Calculated properties

[DFT-PBEsol] tetragonal Mn5Fe2Co3 (space group No. 123), -2% biaxial strain parallel to (100): spin polarization around the Fermi energy = 74.87 %, highest spin magnetic moment among all atomic sites = 2.596 μ_B, strain-induced change in total energy = 7.823 meV/atom, mean in-plane stress σ∥ (positive = tensile) = -5.571 GPa
[DFT-PBEsol] tetragonal BaSrFe2O6 (space group No. 123), +6.75% [001]/[100] shear strain (remark: doubtful): spin polarization around the Fermi energy = -26.33 %
[vdW-DF2] monoclinic In3TiSn2O6 (space group No. 15) (remark: doubtful): spin polarization around the Fermi energy = -0.01 %, highest spin magnetic moment among all atomic sites = 0.435 μ_B
[mTASK] rhombohedral CsMnF6 (space group No. 166): spin polarization around the Fermi energy = 100 %, highest spin magnetic moment among all atomic sites = 2.402 μ_B
[DFT-r2SCAN] orthorhombic La3CeCu2O8 (space group No. 38), pressure: 6 GPa: spin polarization around the Fermi energy = 23.53 %, highest spin magnetic moment among all atomic sites = 0.129 μ_B
[WC] Rb2CsRuF6 (space group Fm-3m): spin polarization around the Fermi energy = -99.99 %, highest spin magnetic moment among all atomic sites = 0.618 μ_B
[DFT-PBEsol] LaCuSb2O7Cl (space group P4/mmm), at 6 GPa: spin polarization around the Fermi energy = -20.23 %, highest spin magnetic moment among all atomic sites = 0.560 μ_B
[r2SCAN-L] orthorhombic Nb2WVS8 (space group No. 25) (remark: doubtful): spin polarization around the Fermi energy = -27.36 %